Calculated properties

Formula  System  Functional  Remark  Result
bare Si(100), with buckled dimers (p(2×2))  reaction Si3H8 → SiH2(SiH3)* + SiH3*, 1.18 nm² cell  rev-vdW-DF2//r²SCAN+rVV10  r2SCAN+rVV10 missed its lab check on barriers; a higher saddle may lie on the way; a lower path may exist; an unconfirmed saddle  activation barrier from the adsorbed state 0.66 eV; apparent activation energy relative to the separated reactants -0.12 eV
α-quartz SiO2(0001) with 9.7 geminal silanols per nm²  etch step (*O)2Si(OH)2 + H2O(g) → (*O)Si(OH)3 + *OH (H2O breaking the Si-O back bond), 1.44 nm² cell  HSE06-D3(BJ)//r²SCAN+rVV10  r2SCAN+rVV10 missed its lab check on barriers  activation energy from the adsorbed state 2.02 eV; E_TS relative to the separated reactants 1.50 eV; reverse barrier 1.13 eV
silicon (001) with a three-layer germanium overlayer and a clean (2×1) surface  reaction SiH2Cl2(g) → SiHCl2* + H* (dissociative adsorption) at the two atoms of one dimer (bare Ge and bare Ge), 2.36 nm² cell  HSE06-D3(BJ)//r²SCAN+rVV10  r2SCAN+rVV10 missed its lab check on barriers  activation energy from the adsorbed state 0.62 eV; TS energy vs. separated reactants 0.07 eV; reverse barrier 1.88 eV; energetic span of the reaction path (largest rise from any state to a later one) 0.62 eV